Computed values

monoclinic ZrO2, pair made of a substitutional Ge impurity at the Zr site and a substitutional Al impurity at the Zr site (Ge_Zr–Al_Zr), charge -3, atom: O with 1 Al at 1.90 Å, 1 Ge at 2.01 Å and 1 Zr at 2.09 Å, 1.9 Å from the defect | DFT (r2SCAN) | ground-state q_Bader(O): -1.42 e | defect-induced change in the Bader charge on oxygen: -0.12 e
SiI3OCH3(ads) → CH3O(ads) + SiI3(ads) on ZrSi2(021) (Si termination, axis order c < a < b) | harmonic transition-state theory on optB88-vdW//rev-vdW-DF2 (remark: the same calculation in rev-vdW-DF2 missed its lab check on barriers; the path may rise further; only an estimate, as no saddle converged; further bonds break past the saddle) | log10 kf(200 °C) in s⁻¹: 10.3 | log10 kf(300 °C) in s⁻¹: 10.6 | log10 kf(400 °C) in s⁻¹: 10.9 | 300 °C reverse rate constant per site at unit coverages, log10(k/s⁻¹): -1.4 | log10 of the reaction probability per incident gas molecule at 300 °C: -0.1
the reaction HI* → H* + I* on Rh(111) precovered with 7.0 Cl per nm², 1.01 nm² cell | optB88-vdW//rev-vdW-DF2 (remark: the same calculation in rev-vdW-DF2 missed its lab check on clean surfaces' barriers; an adsorbed state may be short-lived) | reaction barrier measured from the adsorbed reactant: 0.22 eV
the reaction WF6* → WF5* + F* on Si-terminated tetragonal WSi2(112) precovered with 3.2 N(CH3)2 per nm², 1.24 nm² cell | r²SCAN+rVV10//rev-vdW-DF2 (remark: the same calculation in rev-vdW-DF2 missed its lab check on clean surfaces' barriers) | reaction barrier measured from the adsorbed reactant: 0.38 eV
amorphous Ga-Zn-O with Ga:Zn = 2:1, Ga atom (bonded to 4 O; 3.15 Å from the defect) at interstitial H (charge -1; as H on metal; nearest metals Ga at 1.5 Å, Ga at 2.5 Å, Ga at 2.8 Å, Ga at 3.0 Å and Ga at 3.1 Å) | LAK on r²SCAN geometries (remark: such values missed their lab check; a learned potential made the glass; usually not the lowest form at this charge) | ⁷¹Ga quadrupolar coupling constant C_Q: 17.1 MHz
one added water molecule, intact or split into two hydroxyls, in amorphous In-Zn oxide (In:Zn = 2:1), at a site beside a void where it rests at charge 0 as two hydroxyls, with O bonded to In at 2.26 Å, In at 2.27 Å, In at 2.31 Å, and O bonded to Zn at 1.99 Å, In at 2.18 Å, Zn at 2.25 Å, Fermi level at the conduction band minimum, against water vapour | DFT (r2SCAN) (remark: a learned potential made the glass; not checked against measurements, and a related check on crystals missed; without dispersion; one site in one model) | formation energy at charge 0: -1.92 eV
rhombohedral perovskite LaAlO3, Al vacancy (V_Al), μ_tot(q = -1) = 0 μB, μ_tot(q = -2) = 1 μB | HISS (remark: one charge is never the lowest (negative U)) | configuration coordinate displacement ΔQ for the -1/-2 transition: 6.94 amu^½ Å | largest atomic displacement between the -1 and -2 charge states: 1.05 Å
InAl3As4 (space group P-43m), interstitial Ti, an ordered alloy, in the growth that favours it most, with chemical potentials relative to the elements of -1.36 eV for Ti | r²SCAN with HSE06 band edges (remark: a lower state may be missing; not checked against measurements) | energy of formation for net charge +2 with the electron chemical potential at the VBM: 0.98 eV | energy of formation for net charge +1 with the electron chemical potential at the VBM: 1.66 eV | formation energy with the Fermi level at midgap: 2.74 eV
CuAl2 (space group I4/mcm, No. 140), substitutional Cd impurity at the Al site (Cd_Al), element-rich limits at μi = μi(pure element) or where a vacancy formation energy reaches zero, other compounds neglected | RPBE on r²SCAN geometries (remark: not checked against measurements) | Cd impurity formation energy in the Cu-rich limit, referenced to bulk Cd: 0.52 eV | Cd impurity formation energy in the Al-rich limit, referenced to bulk Cd: 0.74 eV
amorphous In2O3 (a-In2O3), In atom (bonded to 5 O; to 6 O without the defect; 2.62 Å from the defect) at an O vacancy holding one H (charge +1; as H on metal; the missing O was bonded to 4 In; nearest metals In at 2.0 Å, In at 2.4 Å, In at 2.5 Å, In at 2.6 Å and In at 3.4 Å) | DFT (r2SCAN) (remark: not checked against measurements; a learned potential made the glass; without the cell's charged background, about 0.2 eV higher per unit of positive charge; with the core hole its sign may differ) | initial-state chemical shift of the In 1s binding energy from its mean in the defect-free film: 0.21 eV | initial-state In 1s core-level binding energy shift relative to the same atom in the defect-free structure: 0.26 eV
gas-phase dissociative electron attachment e⁻ + NiH(dmamp) → NiH⁻ + dmamp, dmamp: 1-dimethylamino-2-methyl-2-propoxo | B2GP-PLYP-D3(BJ)//ωB97X-D3(BJ) (remark: not checked against measurements; a ground state's spin is unsure) | 0 K thermochemical threshold energy: 3.85 eV
N vacancy near the interface of Al0.5Ga0.5N strained in-plane to the GaN(0001) lattice, 3.6-Å depth in GaN relative to interface 2, (000-1) (N-polar) GaN face adjoining Al0.5Ga0.5N, bonded to 4 Ga atoms | hybrid DFT (HSE06) (remark: one site in one model) | M_tot (spin) for charge state +3: 0.00 Bohr magnetons | minimum Ga–Ga distance across the vacancy (q = +3): 3.87 Å
OH⁻-induced Si–Si cleavage of SiH2(SiH3)-SiH3 in water (cluster model for Si), 1 extra explicit H2O, 1 M etchant, associative mechanism | r²SCAN-D4/SMD//B3LYP-D4 (remark: this method missed its lab check; the change with temperature is unreliable; the vibrations don't confirm a saddle; with so few waters the barrier may be far off) | base-10 logarithm of the per-bond Eyring rate in s⁻¹ at 80 °C and an etchant concentration of 1 mol L⁻¹: 6.9
the transition state of the gas-phase protolysis Al(CH3CH(CH3)O)(CH3)2 + CH3SH → Al(CH3CH(CH3)O)(CH3S)(CH3) + CH4, singlet path | ωB97X-D3(BJ) | r(Al–C) for the bond being broken: 2.09 Å | Mayer bond order (MBO) of the Al–C bond being broken: 0.72 | r(H–S) for the bond being broken: 1.59 Å | Mayer bond order (MBO) of the H–S bond being broken: 0.52 | d(Al–S) of the forming bond: 2.37 Å | Mayer bond order of the forming Al-S bond: 0.64
freestanding (011)-oriented Hf0.5Zr0.5O2 thin film 8 cation layers thick, cut from the ferroelectric orthorhombic Pca2_1 phase, polarization along the c axis, alternating Hf/Zr layers, coverage of 3 HCl per 37 Å² on each surface | PBEsol on r²SCAN+rVV10 geometries (remark: not checked against measurements; includes the effect of the field from its faces' net charge; it may have no barrier to the lower form; only metastable) | surface excess energy per unit area relative to the parent crystal and gaseous HCl at 0 K, averaged over both sides: -0.134 J m-2 | relative energy (references: bulk monoclinic P21/c and free HCl, 0 K): 16.1 meV per cation
the aqueous cleavage of the Si-O bond of Si(OH)F2-OSiH3 (a cluster model of SiO2) by water, 6 further explicit waters, in pure water, an alternative to the lowest path found, associative path | PBE0-D3(BJ)/SMD//B3LYP-D4 (remark: this method missed its lab check) | free energy of activation ΔG_act (25 °C, max. rise from reactants or any prior minimum): 36.1 kJ/mol
amorphous In-Ga-Zn oxide (In:Ga:Zn = 3:2:1), O atom (bonded to 2 In and 1 Ga; 2.80 Å from the defect) at an O vacancy (charge 0; the missing O was bonded to 1 In and 2 Ga; nearest metals Ga at 1.5 Å, Ga at 1.7 Å, In at 2.7 Å, Ga at 3.3 Å and Zn at 3.6 Å) | LAK on r²SCAN geometries (remark: such values missed their lab check; a learned potential made the glass) | ¹⁷O quadrupolar coupling constant C_Q: 4.78 MHz
(0001)-oriented β-Si3N4 capped with Cl and NH at respective areal densities of 6.0 and 6.0 per nm², etch step (*N)2(*NH)SiCl + HCl(g) + H2O(g) → (*N)(*NH)SiCl2 + *NH + H2O(g) (HCl breaking the Si-N back bond (to *N), with H2O as the proton's relay), supercell cross-section 1.50 nm² | r²SCAN+rVV10 (remark: one edge is a state of the slab's back) | slab HOMO energy vs. vacuum before the reaction step: -6.42 eV | vacuum-aligned LUMO level of the starting slab: -1.85 eV
beta-Ga2O3, pair made of a H interstitial defect and a substitutional N impurity at the O site (H_i–N_O), at the O site with 3 Ga neighbors (average distance 1.87 Å), spin moment 1 μB in the +1 charge state and 0 μB in the 0 charge state, with the 0 charge state in a metastable structure | HSE06 + one-dimensional multiphonon theory (remark: one charge is never the lowest (negative U); the host also self-traps holes; such values missed their lab check badly, and real capture can be far faster) | hole trapping cross-section at 300 K, direct multiphonon mechanism, trap charge 0 before capture: 1.2e-20 cm² | hole trapping cross-section at 150 K, direct multiphonon mechanism, trap charge 0 before capture: 3e-21 cm² | hole trapping cross-section at 450 K, direct multiphonon mechanism, trap charge 0 before capture: 6.5e-20 cm² | hole trapping coefficient at 300 K via direct multiphonon emission, trap charge state 0 prior to capture: 7.1e-14 cm³/s | activation energy of the hole capture cross section near 300 K for charge state 0: 0.09 eV
B4 ZnO, substitutional S impurity at the O site (S_O), C3v-symmetric defect, net charge 0 | HSE06 at r²SCAN's lattice | average S–Zn bond length over 4 bonds to the defect S: 2.242 Å
amorphous InGaZnO_x (In/Ga/Zn molar ratio 2/1/3), O atom (bonded to 2 In and 2 Zn; 3.85 Å from the defect) at an O vacancy (charge 0; the missing O was bonded to 3 In; nearest metals In at 1.9 Å, In at 2.0 Å, In at 2.6 Å, Ga at 2.7 Å and Ga at 3.2 Å) | DFT (r2SCAN) (remark: such values missed their lab check; a learned potential made the glass) | ¹⁷O quadrupolar coupling constant C_Q: 1.63 MHz | η (EFG): 0.81
clean InSb(110), reaction Ga(C2H5)3(g) → Ga(C2H5)2* + C2H5* (dissociative adsorption; Ga(C2H5)2 goes to the Sb atom and C2H5 to the In atom) at two bonded surface atoms (bare In and bare Sb), 1.80 nm² cell | transition-state theory on ωB97M-V//r²SCAN+rVV10 (remark: r2SCAN+rVV10 missed its lab check on barriers) | log10(k/s⁻¹) from the adsorbed state at 300 °C: 9.4 | log10(k/s⁻¹) from the adsorbed state at 400 °C: 9.8 | log10(k/s⁻¹) from the adsorbed state at 500 °C: 10.1
α-cristobalite SiO2(101) with 4.9 single silanols per nm², Si atom (in a molecule with no bond to the surface; bonded to 3 O and C) of intact adsorbed Si(nPr)(OMe)3, coverage 0.61 per nm² | r²SCAN+rVV10 | shortest Si–O bond: 1.63 Å | length of the longest silicon–oxygen bond: 1.64 Å | bond distance R(Si–C): 1.85 Å | z coordinate relative to the highest non-hydrogen atom of the slab without adsorbate: 2.1 Å
interstitial hydrogen close to the interface between HfO2 and GaN(0001), 1.2 Å into the GaN from interface 1, the Ga face, (0001), of GaN against HfO2, bonded to 1 N at charge +1, bonded to 1 Ga + 1 Hf at charge -1, Fermi level at the VBM of GaN, against H2 molecules | hybrid DFT (HSE06) (remark: one site in one model; its depth differs with its charge; not checked against measurements) | formation energy of the defect with charge q = -1: 2.98 eV
TiN (space group Fm-3m, No. 225), Bi diffusing by the vacancy mechanism, substitutional on the N site, paired with V_N | PBEsol on r²SCAN geometries (remark: not checked against measurements; activation energies built on it missed their lab check) | 3D migration barrier: 2.95 eV | energy of the highest solute–vacancy exchange transition state above the lowest-energy solute–vacancy pair: 1.97 eV
BN (space group F-43m), Mn on B's site, net spin 3 μB at charge +1 and 4 μB at charge 0, in a metastable form at charge +1 | r²SCAN + one-dimensional multiphonon theory with HSE06 coupling (remark: a lower electronic state was found; from an extrapolated curve; such values missed their lab check badly, and real capture can be far faster) | hole trapping cross-section at 300 K, direct multiphonon mechanism, trap charge 0 before capture: 2.1e-17 cm²
cubic GaAs, pair made of the As vacancy and a substitutional Sn impurity at the Ga site (V_As–Sn_Ga), μ_tot(q = +2) = 0 μB, μ_tot(q = +1) = 1 μB | DFT (r2SCAN) (remark: one charge is never the lowest (negative U); the carrier changes its orbital on the way; from an extrapolated curve; such barriers missed their lab check, and real ones can be far lower) | classical electron-capture energy barrier from the crossing of the configuration-coordinate curves, initial charge +2: 0.00 eV
wurtzite GaN, Ta interstitial defect (Ta_i), overall spin moment 1 μB when the defect charge is +2, 0 μB when it is +1, metastable arrangement when it is +2 | DFT (r2SCAN) (remark: the same atoms are lower as another defect; such values missed their lab check) | energy released on relaxing charge state +2 from the equilibrium geometry of charge state +1 to its own: 0.69 eV | Huang–Rhys factor in charge state +2, starting from the geometry of charge state +1: 36 | 1D effective phonon energy ħΩ, charge +2, +2/+1 CCD: 16 meV | energy released on relaxing charge state +1 from the equilibrium geometry of charge state +2 to its own: 0.74 eV | Huang–Rhys factor in charge state +1, starting from the geometry of charge state +2: 36 | 1D effective phonon energy ħΩ, charge +1, +2/+1 CCD: 18 meV
fluorinated α-Al2O3(0001), with 10.2 F per nm², ligand transfer F* + HI → I* + HF, which hands I to a top Al atom (originally bonded to 2 O and 2 F), 1.37 nm² cell | HSE06-D3(BJ)//r²SCAN+rVV10 (remark: r2SCAN+rVV10 missed its lab check on barriers; a lower path may exist; a more strongly bound state lies off this path; the starting site has a lower form) | largest cumulative energy rise from any state to a later one on the reaction and desorption pathway: 0.43 eV
reaction Ru(CH2CHCHCH2)(PhEt)* → Ru(PhEt)* + CH2CHCHCH2* on Ru(0001), PhEt: ethylbenzene | harmonic transition-state theory on optB88-vdW//rev-vdW-DF2 (remark: the same calculation in rev-vdW-DF2 missed its lab check on barriers; a bond is so stretched that an adsorbate may be little more than its pieces; DFT didn't follow the whole path) | log10 kf(200 °C) in s⁻¹: 4.7 | log10 kf(300 °C) in s⁻¹: 5.9 | log10 kf(400 °C) in s⁻¹: 6.8
amorphous In-Zn-O with In:Zn = 1:5, In atom (bonded to 6 O; 2.88 Å from the defect) at interstitial H (charge +1; as a hydroxyl; nearest metals Zn at 2.4 Å, Zn at 2.4 Å, Zn at 2.5 Å, Zn at 2.8 Å and Zn at 2.8 Å) | HSE06 on r²SCAN geometries (remark: such values missed their lab check, which had only other elements; a learned potential made the glass) | ¹¹⁵In quadrupolar coupling constant C_Q: -156 MHz
Zn4SeS3 (space group P-43m), vanadium (V, which isn't a vacancy) on Zn's site, an ordered alloy | r²SCAN with HSE06 band edges (remark: less sure for a partly filled d or f shell; the host's gap may be too narrow; this method missed its lab check) | donor level (+1/0) above Ev: 1.76 eV | donor level (+1/0) below Ec: 1.27 eV